First-principles data

## defect chalcopyrite zinc gallium telluride
r2SCAN+rVV10 results
magnetic moment: 0.00 μB per atom

## lithium zinc germanide Li₄Zn₃Ge (P4̄m2)
DFT (PBEsol) results
magnetic moment: 0.00 μB per atom

## MgCdIn intermetallic (I4₁/amd)
r2SCAN meta-GGA results
magnetic moment: 0.00 μB per atom

## strontium nickel antimonide SrNi₂Sb₂ (I4/mmm)
r2SCAN meta-GGA results
magnetic moment: 0.00 μB per atom

## scandium titanium nitride Sc₃Ti₂N₅ (C2/m)
r2SCAN meta-GGA results
magnetic moment: 0.00 μB per atom

## CNI (R3m)
r2SCAN+rVV10 results
magnetic moment: 0.00 μB per atom

## ZrNb intermetallic (P4/mmm)
r2SCAN meta-GGA results
magnetic moment: 0.00 μB per atom

## ordered TeI₀.₅Cl₀.₅ (R3m)
vdW-DF-cx results
magnetic moment: 0.00 μB per atom

## Hg₂SO₃F₂ (Pm)
r2SCAN+D4 results
magnetic moment: 0.00 μB per atom

## BaPd₃Ga₂ intermetallic (P6/mmm)
r2SCAN meta-GGA results
magnetic moment: 0.00 μB per atom

## Ag2ZnI4 (Pmn21)
r2SCAN+rVV10 results
magnetic moment: 0.00 μB per atom

## TiPN3 (Amm2)
r2SCAN meta-GGA results
magnetic moment: 0.00 μB per atom